Relaxed structures from a DFT study of gaseous Zr(SiMe3)(OMe)3; name: trimethoxo(trimethylsilyl)zirconium

They can include metastable forms and fragments. An ion may have rearranged or come apart. Learned potentials proposed many of the starting structures.

The neutral form of Zr(SiMe3)(OMe)3 (6 C, 18 H, 3 O, 1 Si and 1 Zr atoms, singlet), relaxed in ωB97X-D3(BJ):
29
pbc="F F F"
Zr 0.882 0.521 -0.507
C -2.847 0.154 0.359
Si -1.211 -0.738 0.694
C -0.999 -0.814 2.573
C -1.417 -2.518 0.087
H -3.688 -0.36 0.854
H -3.065 0.194 -0.721
H -2.82 1.191 0.732
H -1.855 -1.323 3.049
H -0.926 0.197 3.007
H -0.085 -1.363 2.851
H -1.595 -2.551 -1
H -0.515 -3.117 0.295
H -2.27 -3.011 0.583
C 0.059 0.594 -3.721
O 0.369 0.529 -2.36
H 0.061 1.64 -4.074
H -0.942 0.169 -3.907
H 0.792 0.024 -4.318
C 0.941 3.507 0.94
O 0.877 2.241 0.352
H 1.273 4.262 0.207
H 1.648 3.51 1.787
H -0.053 3.805 1.317
C 3.516 -1.372 0.193
O 2.375 -0.61 -0.071
H 4.005 -1.684 -0.747
H 4.244 -0.795 0.789
H 3.248 -2.28 0.759

The cation of Zr(SiMe3)(OMe)3 (6 C, 18 H, 3 O, 1 Si and 1 Zr atoms, charge +1, doublet), relaxed in ωB97X-D3(BJ):
29
pbc="F F F"
Zr -0.032 -0.954 0.469
C -0.629 2.737 0.548
Si -0.031 1.645 -0.824
C -1.164 1.435 -2.273
C 1.784 1.715 -1.199
H -1.666 2.505 0.834
H -0.605 3.785 0.199
H 0.014 2.667 1.438
H -1.181 2.381 -2.846
H -0.817 0.641 -2.952
H -2.195 1.217 -1.96
H 2.001 2.679 -1.694
H 2.094 0.912 -1.885
H 2.394 1.664 -0.285
C 1.01 -3.014 -1.893
O 0.567 -2.053 -0.954
H 1.223 -2.519 -2.853
H 0.231 -3.776 -2.047
H 1.929 -3.499 -1.529
C -3.127 -1.523 1.473
O -1.834 -1.181 1.008
H -3.129 -1.573 2.572
H -3.428 -2.498 1.062
H -3.848 -0.758 1.146
C 2.125 -0.526 2.934
O 1.221 -0.607 1.849
H 2.922 -1.276 2.817
H 1.593 -0.703 3.882
H 2.578 0.478 2.96

The anion of Zr(SiMe3)(OMe)3 (6 C, 18 H, 3 O, 1 Si and 1 Zr atoms, charge -1, doublet), relaxed in ωB97X-D3(BJ):
29
pbc="F F F"
Zr -0.077 -1.371 0.654
C -0.543 2.592 0.52
Si 0.114 1.116 -0.512
C -0.845 1.329 -2.168
C 1.877 1.686 -0.999
H -1.597 2.434 0.806
H -0.477 3.545 -0.038
H 0.035 2.7 1.454
H -0.724 2.347 -2.585
H -0.489 0.609 -2.926
H -1.925 1.148 -2.027
H 1.866 2.668 -1.508
H 2.353 0.955 -1.675
H 2.519 1.77 -0.105
C 1.472 -2.206 -2.14
O 1.038 -2.108 -0.834
H 1.39 -1.24 -2.68
H 0.886 -2.953 -2.717
H 2.536 -2.519 -2.191
C -3.24 -0.434 0.815
O -1.998 -0.983 1.061
H -3.915 -1.152 0.3
H -3.177 0.471 0.175
H -3.744 -0.134 1.758
C 1.347 -2.049 3.536
O 0.667 -2.174 2.339
H 1.627 -3.044 3.946
H 0.737 -1.538 4.312
H 2.286 -1.466 3.427

The neutral form of Zr(SiMe3)(OMe)2 (5 C, 15 H, 2 O, 1 Si and 1 Zr atoms, doublet), relaxed in ωB97X-D3(BJ):
24
pbc="F F F"
Zr -0.858 0.897 0.636
C -0.588 -1.184 -2.69
Si 0.447 -0.755 -1.161
C 0.924 -2.408 -0.367
C 2.052 0.018 -1.804
H -1.522 -1.7 -2.416
H -0.022 -1.851 -3.364
H -0.86 -0.283 -3.264
H 0.034 -2.954 -0.014
H 1.59 -2.262 0.498
H 1.45 -3.053 -1.093
H 1.857 0.96 -2.342
H 2.746 0.245 -0.979
H 2.567 -0.667 -2.499
C -2.737 -0.673 2.867
O -2.007 -0.066 1.839
H -3.022 0.066 3.636
H -3.658 -1.129 2.465
H -2.139 -1.466 3.349
C 0.773 3.692 1.355
O 0.079 2.545 0.95
H 0.249 4.6 1.012
H 1.791 3.696 0.929
H 0.856 3.732 2.455

The cation of Zr(SiMe3)(OMe)2 (5 C, 15 H, 2 O, 1 Si and 1 Zr atoms, charge +1, singlet), relaxed in ωB97X-D3(BJ):
24
pbc="F F F"
Zr -0.95 0.19 -0.562
C 0.766 -1.202 -1.415
Si 1.297 -0.463 0.423
C 1.551 -1.959 1.5
C 2.864 0.498 0.132
H -0.054 -1.951 -1.484
H 1.677 -1.792 -1.596
H 0.72 -0.51 -2.285
H 0.66 -2.602 1.533
H 1.763 -1.631 2.531
H 2.411 -2.558 1.16
H 2.735 1.28 -0.63
H 3.165 0.993 1.07
H 3.69 -0.164 -0.173
C -3.449 -0.987 1.227
O -2.331 -0.595 0.444
H -4.087 -0.115 1.433
H -4.03 -1.745 0.679
H -3.095 -1.415 2.176
C -1.069 3.408 -1.242
O -0.926 2.014 -1.017
H -0.867 3.629 -2.301
H -0.351 3.953 -0.612
H -2.092 3.725 -0.99

The anion of Zr(SiMe3)(OMe)2 (5 C, 15 H, 2 O, 1 Si and 1 Zr atoms, charge -1, triplet), relaxed in ωB97X-D3(BJ):
24
pbc="F F F"
Zr -0.948 1.009 0.704
C -0.634 -1.538 -2.425
Si 0.348 -0.655 -1.034
C 1.333 -2.13 -0.287
C 1.717 0.275 -2.003
H -1.411 -2.197 -2
H 0.027 -2.157 -3.061
H -1.146 -0.802 -3.067
H 0.658 -2.828 0.24
H 2.074 -1.775 0.45
H 1.872 -2.702 -1.066
H 1.285 1.085 -2.616
H 2.443 0.738 -1.312
H 2.272 -0.407 -2.675
C -3.132 -0.695 2.604
O -2.256 -0.032 1.769
H -2.872 -0.553 3.674
H -4.174 -0.338 2.469
H -3.132 -1.787 2.408
C 1.155 3.52 1.454
O 0.278 2.504 1.132
H 0.736 4.515 1.199
H 2.114 3.417 0.906
H 1.394 3.532 2.538
